Computed values

Formula	Space group	observed	Functional	Formation energy per atom [eV/atom]
SrHg2Bi2	I41/amd	-	r²SCAN	-0.34
Cu2Pa4O11	C2221, #20	-	r2SCAN+U	-3.30
MoO2	I4/m, #87	MoO2 (P21/c): formation enthalpy -588.9 kJ/mol (298 K)	r2SCAN+U	-1.80
VMnFeSi	F-43m, #216	-	r²SCAN	-0.41
Zr2O3S	P4/nmm	-	r²SCAN	-3.23
Hf3Be4C5	R-3m, #166	-	r²SCAN	-0.47
MgSi4(CN2)3N4	P2, #3	-	PBE0	-0.66
TaIr	P4/mmm	-	GGA-PBEsol	-0.59
Cs2Rh2AlAs2Te2	P-4m2	-	r²SCAN	-0.80
TaWC	P3m1, #156	-	r²SCAN	-0.36
BO	Immm, #71	-	r²SCAN	-1.91
BiGeSe3	R-3, #148	-	HSE06+D3	-0.36
ordered PtHg0.25Zn0.75	P4/nmm, #129	-	r²SCAN	-0.45
Pt3Ge2	Cmcm, #63	-	r²SCAN	-0.43
BeB2C2	Pmmn	-	r²SCAN	-0.15
LiMo2N3	P63/mcm	-	r²SCAN	-0.78